Calculated properties

Task: estimate the r²SCAN+U result for Mg2V4O9 (C2/c).
Answer: electric field gradient (EFG) V_zz at magnesium nuclei 0.51 ×10²¹ V/m², quadrupole asymmetry parameter for magnesium 0.94, unsigned quadrupole coupling constant (QCC) of Mg 2.44 MHz and Mg NQR frequency ν_NQR (highest line) 0.652 MHz

Task: estimate the r²SCAN+rVV10 result for PbNaCsS2 (C2/m, No. 12).
Answer: shortest Na–S bond length 2.65 Å, shortest Pb–S bond length 2.68 Å and shortest Cs–S bond length 3.39 Å

Task: estimate the r²SCAN+rVV10 result for VNp3Rb3S8 (R-3m, No. 166).
Answer: m_e* (∥ ab) 2.4 mₑ

Task: estimate the DFT-r2SCAN result for Au8Mn (I4/mmm, No. 139).
Answer: log-log slope of magnetic moment versus volume 0.16 and hydrostatic bulk modulus 147 GPa

Q: What does DFT-r2SCAN give for Ga2Cu2Zr (I4/mmm, No. 139)?
A: The ε′(633 nm) is -0.33 and the imaginary part of the relative permittivity at 633 nm is 15.

Q: What does r²SCAN+rVV10 give for Y8GeSb4Se3 (R-3m, No. 166)?
A: The worst-axis ρ_0λ is 30.2 ×10⁻¹⁶ Ω m².

Task: estimate the r²SCAN+U shifted to the HSE06 gap result for CoYb2BaO5 (Pnma, No. 62).
Answer: photon energy hν at the 1 per micron onset of direct absorption 3.39 eV, computed absorption edge offset above E_g 0.05 eV, photon energy hν at the 10 per micron onset of direct absorption 3.48 eV, direct-transition absorption coefficient α(589 nm) 0.00 per μm and ideal solar cell efficiency for a 0.5 μm thick absorber with direct absorption only 1.7 %

Task: estimate the DFT-r2SCAN result for In4Au3AgBa2 (P-4m2, No. 115).
Answer: average volume per atom 26.4 Å^3/atom

Q: What does DFT-r2SCAN give for Pt3B (P2221)?
A: The mean Pt Bader volume is 16.5 Å3 and the mean B Bader volume is 5.6 Å3.

Task: estimate the r²SCAN+rVV10 result for AlMgKBr6 (P-31c, No. 163).
Answer: hole effective mass m_h* in the (001) plane 3.4 mₑ and hole effective mass along the c axis 5.9 mₑ

Q: What does DFT-r2SCAN give for Mn2Tm (P63/mmc, No. 194)?
A: The shear modulus μ is 45.9 GPa, the Young's modulus (Y) is 109 GPa, the Poisson ratio (ν) is 0.19, the ρ_calc is 8.03 g/cm3, the hydrostatic bulk modulus is 58.3 GPa and the universal anisotropy index A^U is 0.07.

Task: estimate the DFT-r2SCAN result for AlMg11Ca (C2/m, No. 12).
Answer: mean Ca Bader volume 17.6 Å3, mean Mg Bader volume 16.3 Å3 and mean Al Bader volume 69.4 Å3

Q: What does DFT-r2SCAN give for PdZr4Mg (P4/mmm, No. 123)?
A: The mean Mg Bader volume is 10.3 Å3, the mean Zr Bader volume is 23.2 Å3 and the mean Pd Bader volume is 23.6 Å3.

Task: estimate the DFT-r2SCAN result for YCoRuSi2 (I-4m2).
Answer: ε′(633 nm) -0.09 and imaginary part of the relative permittivity at 633 nm 18

Q: What does DFT-r2SCAN give for InScLa (P4/nmm, No. 129)?
A: The width of the energy range where the principal components of Re ε differ in sign is 0.00 eV and the ⟨ε_2^inter⟩ (800–2500 nm) is 28.

Task: estimate the r²SCAN+rVV10 result for K2SiO2(OH)2·5H2O (P21, No. 4).
Answer: conduction-band mass along the layers 0.51 mₑ, electron effective mass m_n* (density of states) 0.51 mₑ, conduction-band effective DOS at room temperature 9.2e+18 per cm³, energy separation to the next conduction band 1.04 eV, hole mass 12 mₑ and hole mass m_h along the layers 24 mₑ